Crystal, System, Theory, Co 3d contribution to the orbital occupied by the extra electron at the optimized anion geometry [%], O 2p contribution to the orbital occupied by the extra electron at the optimized anion geometry [%], Root-mean-square orbital radius r_rms of the excess electron (relaxed anion) [angstrom]
gaseous Co(acac)3, name: tris(acetylacetonato)cobalt, ωB97M-V//ωB97X-D3(BJ), 86, 10, 1.2